DFT results

Formula & Symmetry & System & Method & Result \\
\hline
rutile-type PdF$_2$ & P4$_2$/mnm, #136 & (001) surface, slab thickness = 8.7 Å & GGA-PBEsol & average DOS within approximately ±0.2 eV of the Fermi level 0.802 states/eV per atom \\
C1 Ge3 Si4 & Amm2, #38 & - & GGA-PBE & unit cell dimension a 3.755 Å; b-axis lattice constant 7.532 Å; cell parameter along the c axis 10.64 Å \\
rock-salt GeC & - & (001) surface, slab thickness = 15.2 Å & r²SCAN & E$_{vac}$ − E$_F$ 4.61 eV \\
Nb1 Se2 Te2 W1 & P3m1, #156 & neutral antisite Se on the W sublattice, 24-atom supercell, referenced to the pure elements & rev-vdW-DF2 & defect formation enthalpy ΔH$_f$ 3.51 eV \\
Na2 S1 & Fm$\bar{3}$m, #225 & (110) surface, slab thickness = 15.8 Å & PBE+D3(BJ) & E$_{vac}$ − E$_{CBM}$ 2.25 eV \\
Hf2ZrSe4Te2 & C2/m & sheet, 1 layer & PBE+D3(BJ) & avg. NN distance r$_{NN}$ 2.713 Å; z$_{max}$ − z$_{min}$ of the atomic positions 3.646 Å; unit cell dimension a 3.792 Å; b-axis lattice constant 19.75 Å \\
TiNbCN & P4/mmm & - & GGA-PBE & average DOS within approximately ±0.4 eV of the Fermi level 0.403 states/eV per atom \\
TiTe2 & - & Sb substituting for Ti in a sheet, 14.3% Sb & DFT-LDA & average DOS within approximately ±0.4 eV of the Fermi level 0.407 states/eV per atom \\